| compound | space group | system | method | volume [Å³/atom] |
|---|---|---|---|---|
| ScO2 | C2/m | +1.2% biaxial strain in the (001) plane | HSE06 hybrid DFT | 10.6 |